{"compound": "amorphous InGaZnO₄ quenched at 3 K/ps", "system": "O atom (bonded to 1 In and 2 Ga; 2.71 Å from the defect) at interstitial H (charge -1; as H on metal; nearest metals In at 1.8 Å, Ga at 2.1 Å, Ga at 2.6 Å, Ga at 2.8 Å and Ga at 2.8 Å)", "method": "LAK on r2SCAN geometries", "remark": "such values missed their lab check; a learned potential made the glass; usually not the lowest form at this charge; includes a lasting rearrangement of the glass", "electric quadrupole coupling constant C_Q of the O-17 nucleus [MHz]": 4.99}
{"compound": "amorphous ternary oxide containing indium and gallium in a mole ratio of 1 to 1", "system": "O atom (bonded to 2 In and 1 Ga; 2.72 Å from the defect) at an O vacancy (charge 0; the missing O was bonded to 2 In and 1 Ga; nearest metals Ga at 1.5 Å, In at 1.7 Å, In at 2.7 Å, Ga at 3.1 Å and Ga at 3.2 Å)", "method": "HSE06 on r2SCAN geometries", "remark": "such values missed their lab check; a learned potential made the glass; the sign means little, as η is near 1", "electric quadrupole coupling constant C_Q of the O-17 nucleus [MHz]": -5.12}
{"compound": "amorphous Ga-Zn oxide (Ga:Zn = 1:1)", "system": "O atom (bonded to 1 Ga and 3 Zn at 1.85 to 2.43 Å), defect-free, quenched sample 1", "method": "r2SCAN with semicore states", "remark": "such values missed their lab check; a learned potential made the glass", "electric quadrupole coupling constant C_Q of the O-17 nucleus [MHz]": 4.03}
{"compound": "amorphous In-Ga-Zn oxide (In:Ga:Zn = 2:1:1)", "system": "O atom (bonded to 1 In and 2 Ga at 1.86 to 2.08 Å), defect-free, quenched sample 5", "method": "LAK on r2SCAN geometries", "remark": "such values missed their lab check; a learned potential made the glass", "electric quadrupole coupling constant C_Q of the O-17 nucleus [MHz]": 4.54}
{"compound": "amorphous mixed oxide of indium, gallium and zinc in the atomic proportions 5:1:6", "system": "O atom (bonded to 2 In and 2 Zn; 3.46 Å from the defect) at an O vacancy (charge 0; the missing O was bonded to 2 In and 2 Zn; nearest metals Zn at 1.7 Å, In at 1.8 Å, In at 2.0 Å, Zn at 2.4 Å and Zn at 3.1 Å)", "method": "r2SCAN", "remark": "such values missed their lab check; a learned potential made the glass", "electric quadrupole coupling constant C_Q of the O-17 nucleus [MHz]": 2.79, "EFG asymmetry parameter η": 0.29}
{"compound": "amorphous In-Ga-Zn oxide (In:Ga:Zn = 3:1:2)", "system": "O atom (bonded to 1 In and 3 Zn; 3.16 Å from the defect) at interstitial H (charge -1; as a hydroxyl; nearest metals Zn at 2.5 Å, Ga at 2.6 Å, Zn at 2.6 Å, Zn at 2.6 Å and In at 2.7 Å)", "method": "LAK on r2SCAN geometries", "remark": "such values missed their lab check; a learned potential made the glass; it may ionize in a larger cell; metals trap two of the electrons, and in HSE06 such forms are almost never as stable as charge +1; includes a lasting rearrangement of the glass", "electric quadrupole coupling constant C_Q of the O-17 nucleus [MHz]": -1.47}
{"compound": "amorphous mixed oxide of indium, gallium and zinc in the atomic proportions 3:1:1", "system": "O atom (bonded to 2 In and 2 Zn; to 2 In and 1 Zn without the defect; 3.56 Å from the defect) at an O vacancy (charge 0; the missing O was bonded to 2 In and 1 Zn; nearest metals In at 1.7 Å, Zn at 1.8 Å, In at 1.9 Å, In at 3.3 Å and Zn at 3.3 Å)", "method": "LAK on r2SCAN geometries", "remark": "such values missed their lab check; a learned potential made the glass; it may ionize in a larger cell; includes a lasting rearrangement of the glass", "electric quadrupole coupling constant C_Q of the O-17 nucleus [MHz]": 2.61}
{"compound": "amorphous mixed oxide of indium, gallium and zinc in the atomic proportions 1:3:2", "system": "O atom (bonded to 1 In, 1 Ga and 1 Zn; 2.84 Å from the defect) at an O vacancy holding one H (charge +1; as H on metal; the missing O was bonded to 2 Ga and 1 Zn; nearest metals Ga at 1.9 Å, Zn at 1.9 Å, Ga at 2.4 Å, Ga at 3.7 Å and Zn at 3.9 Å)", "method": "r2SCAN", "remark": "such values missed their lab check; a learned potential made the glass", "electric quadrupole coupling constant C_Q of the O-17 nucleus [MHz]": 5.36, "EFG asymmetry parameter η": 0.53}
{"compound": "amorphous ternary oxide containing indium and zinc in a mole ratio of 1 to 3", "system": "O atom (bonded to 1 In and 4 Zn at 1.96 to 2.44 Å), pristine structure from quench run 2", "method": "r2SCAN with semicore states", "remark": "such values missed their lab check; a learned potential made the glass", "electric quadrupole coupling constant C_Q of the O-17 nucleus [MHz]": -1.90}
{"compound": "amorphous ternary oxide containing indium and zinc in a mole ratio of 1 to 1", "system": "O atom (neighbours In at 1.97 Å (which has 5 O), In at 2.08 Å (6 O), In at 2.12 Å (6 O); 3.8 Å from the defect) at an O vacancy (charge +2; the missing O was bonded to 3 In and 1 Zn; nearest metals In at 2.1 Å, Zn at 2.5 Å, In at 2.6 Å, In at 2.6 Å and In at 3.5 Å)", "method": "r2SCAN", "remark": "such values missed their lab check; a learned potential made the glass; includes a lasting rearrangement of the glass", "electric quadrupole coupling constant C_Q of the O-17 nucleus [MHz]": 6.47, "EFG asymmetry parameter η": 0.42}
{"compound": "amorphous ternary oxide containing gallium and zinc in a mole ratio of 1 to 2", "system": "O atom (bonded to 1 Ga and 2 Zn; 3.44 Å from the defect) at an O vacancy holding one H (charge -1; as H on metal; the missing O was bonded to 4 Zn; nearest metals Zn at 1.6 Å, Zn at 1.8 Å, Zn at 1.9 Å, Zn at 2.1 Å and Zn at 2.9 Å)", "method": "HSE06 on r2SCAN geometries", "remark": "such values missed their lab check; a learned potential made the glass; it may ionize in a larger cell; metals trap two of the electrons, and in HSE06 such forms are almost never as stable as charge +1", "electric quadrupole coupling constant C_Q of the O-17 nucleus [MHz]": 4.05}
{"compound": "amorphous ternary oxide containing indium and zinc in a mole ratio of 2 to 1", "system": "O atom (of a hydroxyl; neighbours Zn at 1.98 Å (which has 4 O), Zn at 2.15 Å (5 O), In at 2.30 Å (5 O); H at 0.968 Å; 0.97 Å from the defect) at interstitial H (charge -1; as a hydroxyl; nearest metals Zn at 2.3 Å, Zn at 2.5 Å, In at 2.7 Å, In at 2.9 Å and In at 2.9 Å)", "method": "r2SCAN", "remark": "such values missed their lab check; a learned potential made the glass; it may ionize in a larger cell; metals trap two of the electrons, and in HSE06 such forms are almost never as stable as charge +1; includes a lasting rearrangement of the glass", "electric quadrupole coupling constant C_Q of the O-17 nucleus [MHz]": -6.38, "EFG asymmetry parameter η": 0.32}